1. wurtzite Al0.75Sc0.25N with Y on 8.33% of the cation sites, (0001) film at 0% biaxial strain, one quasi-random Al32Sc12Y4N48 cell, uniform polarization reversal through the layered hexagonal structure: DFT (LDA) switched charge density along c divided by two (Ps) 107.7 μC/cm2
2. a-InGaZnO4 obtained at a quenching rate of 270 K ps⁻¹, O atom (bonded to 1 In and 3 Ga; 2.93 Å from the defect) at interstitial H (charge -1; as H on metal; nearest metals Ga at 1.5 Å, Zn at 2.5 Å, In at 2.6 Å, Zn at 2.9 Å and In at 3.3 Å): DFT (r2SCAN) (remark: such values missed their lab check; a learned potential made the glass; usually not the lowest form at this charge) ¹⁷O C_Q 2.23 MHz, electric field gradient asymmetry parameter 0.25
3. amorphous HfO2 with 6.7 OH per nm², reaction Ru(tmm)(CO)3 → Ru(tmm)(CO)2* + CO (Ru(tmm)(CO)3 = tricarbonyl(trimethylenemethane)ruthenium) at a full inhibitor layer of acetylacetone (enol) (bound by Hacac + OH* → C5H7O2* + H2O; 3.3 per nm²), less one molecule per cell,, 1.19 nm² cell, gas at 10 Pa: transition-state theory on r²SCAN+rVV10 (remark: not checked against measurements; from a constrained structure, not a true saddle; one patch of a glass that a learned potential made; with estimated vibrations) log10 of the net turnover frequency in s⁻¹ at 150 °C, neglecting competing reactions -21.8, log10 of the net turnover frequency in s⁻¹ at 250 °C, neglecting competing reactions -17.7, log10 of the net turnover frequency in s⁻¹ at 350 °C, neglecting competing reactions -14.9
4. clean Cu(111), Br atom (bonded to 3 Cu of the surface; one of 2 alike) of reacted Br2 (split into 2 × Br (on Cu)), coverage 1.14 per nm²: PBEsol ΔSCF on r²SCAN+rVV10 geometries (remark: other products may be lower) Br 3d5/2 BE (vs. EF, one-point calibration to experiment) 68.78 eV
5. thermal ALD of Mo on Mo(321) from Mo(N(CH3)2)4, then O2, then H2, doses: 10 Pa for 2 s then 100 Pa for 10 s then 100 Pa for 10 s, with 5 s purges: a mean-field microkinetic model on rev-vdW-DF2 (worse than guessing on published processes) (remark: this model missed its lab check; every site acts as a step edge in the model; the model has no sink for the precursor's carbon, so any that stays limits growth; saturation is unsure, as dense layers rebuild the surface; rests on which adsorbates are assumed to crowd each other; the precursor may go on decomposing, so the real window may end far lower; the film may be impure) lower limit of the ALD temperature window (scanned from 50 to 400 °C) 350 °C
6. Ga-doped monoclinic ZrO2 (P21/c) with Ga on 6.25% of cation sites and charge-compensating vacancies on 1.56% of O sites, stress-free, one quasi-random Zr30Ga2O63 cell: DFT (PBEsol) direction-averaged clamped-strain static permittivity 20.3, smallest principal component of the clamped static dielectric tensor 17.1, intermediate principal clamped static permittivity ε^S 21.0, largest principal static relative permittivity ε^S 22.8
7. amorphous Al2O3 with 7.2 OH per nm², H2O adsorbed on a full inhibitor layer of aniline (bound by aniline + OH* → C6H6N* + H2O; 4.5 per nm²), 1.11 nm² cell, gas at 10 Pa: transition-state theory on HSE06-D3(BJ)//r²SCAN+rVV10 (remark: r2SCAN+rVV10 missed its lab check on layers' densities and losses; one patch of a glass that a learned potential made; the slab has a lower form) log10 θeq of the intact molecule at 250 °C, neglecting reactions -4.9
8. InP, P vacancy paired with interstitial H (V_P–H_i), charge +2, atom: In with 3 P at 2.50 to 2.51 Å, 3.0 Å from the defect: DFT (r2SCAN) ground-state partial charge on indium from Bader analysis 0.79 e, change in In Bader charge relative to the perfect crystal -0.03 e
9. BuOH adsorbed on amorphous SiO2 with 4.1 OH per nm², coverage 0.69 per nm², intact: rev-vdW-DF2//r²SCAN+rVV10 (remark: the same calculation in r2SCAN+rVV10 missed its lab check; one small patch, and a learned potential made the glass; the surface is metastable, as it has a lower form) ΔE_ads (negative means binding) -1.15 eV
10. single Ru adatom at a close-packed step of Ir(100): transition-state theory on RPBE with r²SCAN+rVV10's prefactor (remark: the same calculation in r2SCAN+rVV10 missed its lab check on barriers; functionals disagree on its spin) per-path rate constant for adatom hopping on the terrace at 25 °C 2.6e-05 s⁻¹, per-path rate constant for adatom hopping on the terrace at 100 °C 0.071 s⁻¹, per-path rate constant for adatom hopping on the terrace at 250 °C 580 s⁻¹, per-path rate constant for adatom hopping on the terrace at 400 °C 85000 s⁻¹
11. SrTiO3 (perovskite, 4 f.u.) with 1 Y-for-Ti and 1 Ta-for-Ti substitutions, lowest arrangement found, stress-free, space group P1, pseudocubic axes a ≤ b ≤ c, single domain at 0 K and fixed strain: DFT (PBEsol) (remark: the same calculation in r2SCAN+rVV10 missed its lab check; the cell is polar, so this may be a frozen ferroelectric's response; omits the quantum motion that keeps real SrTiO3 non-polar) mean zero-frequency dielectric permittivity ε(0) 47.9, zero-frequency relative permittivity along a 77.0, static permittivity in the b direction 33.2, εc(0) 33.6
12. wurtzite GaN with Y on 50% of the cation sites, stress-free, one quasi-random Ga24Y24N48 cell, single domain: r²SCAN+rVV10 (remark: not checked against measurements) piezoelectric tensor element e33 2.56 C/m2, piezoelectric tensor element e31 -0.71 C/m2, piezoelectric tensor element e15 -0.18 C/m2, effective e31 of a clamped film -2.50 C/m2
13. a Si dangling bond (backed by two Si and one O) near the interface of HfO2/SiO2 on Si(001), 0.6 Å into the Si from interface 1, the upper (001) face of Si against SiO2, total charge 0, reaction: Si• + HCl → Si-Cl + H: r²SCAN+rVV10 + transition-state theory with a kT/h prefactor (remark: one path at one site in one model; the released atom ends up bonded, not free; not checked against measurements) log10 of the zero-point-energy-corrected forward reaction frequency in Hz (s⁻¹) at 125 °C 9.3, log10 of the zero-point-energy-corrected forward reaction frequency in Hz (s⁻¹) at 400 °C 11.0
14. V_O with 2 N substituting for 2 adjacent O, near the amorphous HfO2/amorphous In2O3 interface, 0.0 Å into the amorphous HfO2 from interface 1: DFT (r2SCAN) (remark: one site in one model; a lower structure may be missing; includes a wider rearrangement of the stack; an unsure charge correction; not checked against measurements) passivation reaction energy, atom exchange with N2 and O2 molecules, negative for an exothermic reaction, with the Fermi level at mid-gap of amorphous In2O3 6.66 eV
15. amorphous Ga-Zn oxide (Ga:Zn = 1:2), O atom (neighbours Ga at 1.87 Å (which has 3 O), Zn at 1.94 Å (5 O), Zn at 2.02 Å (4 O), Zn at 2.32 Å (4 O); 2.11 Å from the defect) at an O vacancy holding one H (charge 0; as H on metal; the missing O was bonded to 1 Ga and 2 Zn; nearest metals Zn at 1.4 Å, Zn at 2.0 Å, Ga at 2.6 Å, Ga at 3.2 Å and Zn at 3.5 Å): LAK on r²SCAN geometries (remark: not checked against measurements; a learned potential made the glass; this form is never the stable one in HSE06) Fermi contact coupling A_iso of ¹⁷O -28.5 MHz, smallest-magnitude ¹⁷O A-tensor principal component -15.7 MHz, ¹⁷O hyperfine principal value (intermediate in magnitude) -16.3 MHz, largest-magnitude ¹⁷O A-tensor principal component -53.4 MHz
16. wurtzite GaN doped with Ge (18.8% of cation sites), charge-compensated by cation vacancies (6.25% of cation sites), stress-free, one quasi-random Ga36Ge9N48 cell: r²SCAN+rVV10 (remark: not checked against measurements) a 3.167 Å, c lattice parameter 5.159 Å
17. single Fe atom on free-standing graphene with a six-atom vacancy (one ring removed) whose 6 edge atoms are each terminated by one H, at the transition state for passing through: r²SCAN+rVV10 (remark: a lower path may be missing) sheet deformation energy 1.60 eV
18. clean Ru(0001), reaction Ru(EtCp)(dmpd) → C14H19Ru* + H* (by C-H scission; Ru(EtCp)(dmpd) = (2,4-dimethylpentadienyl)(ethylcyclopentadienyl)ruthenium) at a full inhibitor layer of pyridine (bound by pyridine → pyridine*; 2.5 per nm²), less one molecule per cell,, 1.57 nm² cell: r²SCAN+rVV10 (remark: not checked against measurements) energy of the adsorbed products relative to the separated reactants -1.83 eV
19. CH2CHCH2* + O* → CH2CHCH* + OH* on Ni(111): harmonic transition-state theory on optB88-vdW//rev-vdW-DF2 (remark: the same calculation in rev-vdW-DF2 missed its lab check on barriers) common logarithm of the rate constant of the forward reaction in s⁻¹ per site, at 200 °C and unit coverages 0.6, common logarithm of the rate constant of the forward reaction in s⁻¹ per site, at 300 °C and unit coverages 2.7, common logarithm of the rate constant of the forward reaction in s⁻¹ per site, at 400 °C and unit coverages 4.3, log10 of the reverse rate coefficient in s⁻¹ per surface site at 300 °C, for unit coverages of the reacting species 4.6
20. gaseous Se(OH)2⁺, doublet, cation of: dihydroxoselenium: ωB97X-D3(BJ) zero-point vibrational energy (ZPVE) 0.730 eV, lowest vibrational frequency in the harmonic approximation 134 cm⁻¹, max. harmonic vib. freq. 3726 cm⁻¹
21. clean W(110), HfCl4 adsorbed on a full inhibitor layer of methanethiol (bound by MeSH → CH3S* + ½ H2; 8.1 per nm²), 1.48 nm² cell: r²SCAN+rVV10 (remark: not checked against measurements) energy change on adsorption of the intact molecule (negative if bound) -0.46 eV
22. a 4-layer stack of MoSi2N4 in AbBcBbA BcCaCcB AbBcBbA BcCaCcB stacking, sites lettered from the bottom, anions in capitals: rev-vdW-DF2 with spin-orbit coupling (remark: not checked against measurements) avg. ESP at layer 2 atoms minus avg. ESP at layer 1 atoms (bottom-up numbering) 133.9 mV, avg. ESP at layer 3 atoms minus avg. ESP at layer 2 atoms (bottom-up numbering) -130.9 mV, avg. ESP at layer 4 atoms minus avg. ESP at layer 3 atoms (bottom-up numbering) 129.6 mV
23. β-Si3N4 (space group P63/m), interstitial O, charge -2: hybrid DFT (HSE06) minimum principal value of the onsite force-constant tensor Φii of the oxygen atom 9.5 eV/Å², O self-force constant in the principal direction of intermediate stiffness 20.3 eV/Å², largest eigenvalue of the on-site force-constant matrix of O 24.7 eV/Å²
24. NH2/NH3-terminated GaN(0001) (3:1 ratio, all surface Ga atoms capped), band of the torsion of NH2 bonded to Ga (the 4th highest in wavenumber of 4 such; 2 modes per cell), 1.0 nm² cell: rev-vdW-DF2 (remark: not checked against measurements; the slab has an unscreened polarization field; less sure, as it couples to atoms that were held) IR intensity per cell with the field normal to the surface 0.0 km/mol
25. periodic bulk crystal of MgCl2 (space group R-3m), etch reaction MgCl2(s) + H(Me2amd)(g) → MgCl(Me2amd)(g) + HCl(g) (Me2amd = N,N'-dimethylacetamidinate): HSE06-D3(BJ)//r²SCAN+rVV10 (remark: only r2SCAN+rVV10 has a lab check's verdict) overall reaction energy per atom removed 2.89 eV
26. dangling bond of N3≡Ga• type near the SiO2 interface with both polar faces of GaN, 0.7 Å into the GaN from interface 1, the Ga face, (0001), of GaN against SiO2, total charge 0, reaction: among the atoms of Ga• + HF, a step that breaks N-Ga, Ga-F and O-H and forms Ga-H, Ga-F and Ga-O: RPBE + transition-state theory with a kT/h prefactor (remark: one path at one site in one model; a more direct path may be much lower; more than one step, with one saddle converged; not checked against measurements) log10 of the zero-point-energy-corrected forward reaction frequency in Hz (s⁻¹) at 125 °C -9.0, log10 of the zero-point-energy-corrected forward reaction frequency in Hz (s⁻¹) at 400 °C 0.2, base-10 logarithm of the reverse rate constant (s⁻¹) including zero-point energy at 125 °C 7.7, base-10 logarithm of the reverse rate constant (s⁻¹) including zero-point energy at 400 °C 10.1
27. Si-N hydrolysis of Si(OSiH3)3-NHSiH3 (SiON cluster model) by H2O(l), 3 further explicit waters, in pure water, associative path: ωB97M-V/C-PCM//B3LYP-D4 (remark: this method missed its lab check) Gibbs free energy of the reactant complex relative to the separated reactants at 25 °C 29.8 kJ/mol, first transition-state free energy referenced to the reactants at infinite separation (silicon–oxygen bond formation, 25 °C) 52.8 kJ/mol, ΔG of the first intermediate (adduct) vs. separated reactants at 25 °C 50.5 kJ/mol, relative free energy of the second transition structure (H transfer) at 25 °C, with the sum of the isolated reactants set to zero 88.0 kJ/mol, relative Gibbs energy of the adduct INT2 (25 °C, separated reactants as zero) 91.2 kJ/mol, Gibbs free energy change for forming the third intermediate (adduct) from the isolated reactants at 25 °C 31.0 kJ/mol
28. WO3(001) (monoclinic, clean surface), ordered monolayer of the sulfonic acid C8H18O3S (R-SO3H → RSO3* + H*, R = octyl, H* on a surface anion), 3.69 molecules per nm², 2 per cell: rev-vdW-DF2 (remark: this kind of calculation missed its lab check; such changes were mostly too negative) coating-induced vacuum level shift without band bending -0.37 eV
29. the gas-phase dissociative electron attachment e⁻ + Fe(C2H4)(CO)4 → Fe(CO)4⁻ + C2H4: B2GP-PLYP-D3(BJ)//ωB97X-D3(BJ) (remark: not checked against measurements; the double hybrid and the other functionals disagree; spin-contaminated) thermodynamic threshold energy at 0 K 0.52 eV
30. electron-impact cracking of HfF3Cl gas to HfF2Cl⁺ + F + 2e⁻: CCSD(T)//ωB97X-D3(BJ) (remark: not checked against measurements) thermodynamic threshold energy at 0 K 14.89 eV
31. a 4-atom Sn cluster on Ti(0001), lowest form found, unreacted with the surface: DFT (PBEsol) (remark: the same calculation in r2SCAN+rVV10 missed its lab check; the program warned about an electronic state; the slab's magnetism may be an artefact) per-atom dissociation energy of the supported cluster into isolated adatoms 0.14 eV, detachment energy of one atom to an isolated adatom 0.14 eV, binding energy per atom relative to free atoms (positive = bound) 4.70 eV, dissociation energy into adsorbed 2-atom and 2-atom clusters 0.23 eV
32. initially bare Ge(100), with buckled dimers (p(2×2)), after adsorbing 7.8 Br per nm², reaction Br(g) → Br(surface), 1.28 nm² cell: r²SCAN+rVV10 (remark: this method missed its lab check on metals; a rebuilt layer, which a real surface needn't reach) average reaction energy from zero to this coverage -2.86 eV